Calculated properties

transition-state theory on ωB97M-V//r²SCAN+rVV10 run on α-cristobalite SiO2(101) with 4.9 single Si-OH groups per nm², etch step (*O)2SiF2 + HF(g) → (*O)SiF3 + *OH (HF breaking the Si-O back bond; once the site has reacted with 1 HF), in-plane supercell area: 1.63 nm2 (remark: r2SCAN+rVV10 missed its lab check on barriers; a higher saddle may lie on the way) finished: log10 of the rate of crossing the barrier in s⁻¹ (from the gas at 1 Torr, per free site, 25 °C) = -12.2, log10 of the rate of crossing the barrier in s⁻¹ (from the gas at 1 Torr, per free site, 250 °C) = -6.3, log10 of the rate of crossing the barrier in s⁻¹ (from the gas at 1 Torr, per free site, 600 °C) = -3.0, log10 of the rate constant of crossing the barrier in s⁻¹ (from the adsorbed state, 25 °C) = -11.0, log10 of the rate constant of crossing the barrier in s⁻¹ (from the adsorbed state, 250 °C) = -1.2, log10 of the rate constant of crossing the barrier in s⁻¹ (from the adsorbed state, 600 °C) = 4.0
transition-state theory on RPBE//r²SCAN+rVV10 run on (2×1)-reconstructed Si(100) with OH/H-capped dimers (one of each per dimer), every OH on the same side of the row, etch step (*Si)2(*SiH)Si(OH) + HCl(g) → (*Si)2(*SiH)SiCl + H2O(g) (HCl replacing OH), in-plane supercell area: 1.18 nm2 (remark: r2SCAN+rVV10 missed its lab check on barriers) finished: log10 of the rate of crossing the barrier in s⁻¹ (from the gas at 1 Torr, per free site, 25 °C) = -9.6, log10 of the rate of crossing the barrier in s⁻¹ (from the gas at 1 Torr, per free site, 250 °C) = -4.6, log10 of the rate of crossing the barrier in s⁻¹ (from the gas at 1 Torr, per free site, 600 °C) = -1.9, log10 of the rate constant of crossing the barrier in s⁻¹ (from the adsorbed state, 25 °C) = -1.3
transition-state theory on RPBE//r²SCAN+rVV10 run on Si0.5Ge0.5(100)-(2×1), with one Cl on each dimer atom, etch step Cl2(g) → Cl (near the surface, with no covalent bond to it) + Cl (on a further Si), with none of the surface's bonds parted (the first reaction of Cl2 near the Si-Si back bond of (*Si)SiCl3; once the site has reacted with 2 Cl2), 1.22 nm² cell (remark: r2SCAN+rVV10 missed its lab check on barriers; a higher saddle may lie on the way; a lower path may exist; another bond may react more easily; includes the strain of a crowded layer; one random arrangement of the alloy) finished: log10 of the rate of crossing the barrier in s⁻¹ (from the gas at 1 Torr, per free site, 25 °C) = -29.8, log10 of the rate of crossing the barrier in s⁻¹ (from the gas at 1 Torr, per free site, 250 °C) = -16.0, log10 of the rate of crossing the barrier in s⁻¹ (from the gas at 1 Torr, per free site, 600 °C) = -8.5